First-principles data

| formula | symmetry | functional | heat of formation [eV atom⁻¹] |
|---|---|---|---|
| InAl2P2As | No. 156 | PET-OMAD-S (machine-learned potential) | -0.39 |